Computed values

According to RPBE ΔSCF on r²SCAN+rVV10 geometries, a surface Cu atom (bonded to 9 Cu, and to O of the adsorbate; 0.1 Å above the adsorbate-free surface's top heavy atom; one of 2 alike) beside intact adsorbed NO2 on clean Cu(111) (adsorbed at a surface density of 1.14 × 10¹⁴ per cm²) has a binding energy of the Cu 2p3/2 photoemission line (zero at the Fermi level, calibrated using one measured line) of 932.54 eV and a Cu 2p3/2 binding energy shift relative to the substrate peak of -0.28 eV.